DFT results

amorphous InGaZnO₄ generated with a cooling rate of 270 K/ps, In atom (bonded to 5 O; 3.58 Å from the defect) at interstitial H (charge +1; as a hydroxyl; nearest metals In at 2.7 Å, Zn at 2.8 Å, In at 2.8 Å, In at 3.1 Å and In at 3.1 Å) / LAK on r2SCAN geometries (remark: such values missed their lab check, which had only other elements; a learned potential made the glass; includes a lasting rearrangement of the glass; the sign means little, as η is near 1) / ¹¹⁵In NQCC (C_Q) 272 MHz